{"compound": "Ti–O bond cleavage in TiF3-OTi(OH)3 (a cluster model of TiO2) by H3PO4 in aqueous solution", "system": "3 extra explicit H2O, [etchant] = 1 M, incoming ligand coordinates to the metal first", "method": "ωB97M-V/SMD//B3LYP-D4", "remark": "this method missed its lab check; the metal has fewer neighbors than in many solids, so may react far more easily than its film; the metal may hold too few waters; ωB97M-V's barriers on metals are below measured ones; forms with a further bridge, which can be much lower, were left out", "gas-phase electronic energy component of the Gibbs free energy of activation at 25 °C [kJ/mol]": 74.6, "solvation part of ΔG_act (continuum model, T = 25 °C) [kJ/mol]": -32.3, "ZPE correction to the activation free energy at 25 °C [kJ/mol]": -4.1, "thermal enthalpy correction to ΔG‡ (excluding ZPE) at 25 °C [kJ/mol]": 1.2, "−TΔS‡ at 25 °C [kJ/mol]": -2.2}
{"compound": "aqueous cleavage of the Si-O bond of SiF3-OSO2OH (a cluster model of SiO2 in sulfuric acid) by OH⁻", "system": "associative pathway, 3 additional explicit waters, etchant concentration 1 mol/L", "method": "ωB97M-V/SMD//B3LYP-D4", "remark": "this method missed its lab check", "gas-phase electronic energy component of the Gibbs free energy of activation at 25 °C [kJ/mol]": -10.4, "solvation part of ΔG_act (continuum model, T = 25 °C) [kJ/mol]": 34.0, "ZPE correction to the activation free energy at 25 °C [kJ/mol]": -2.2, "thermal enthalpy correction to ΔG‡ (excluding ZPE) at 25 °C [kJ/mol]": -0.7, "−TΔS‡ at 25 °C [kJ/mol]": 0.5}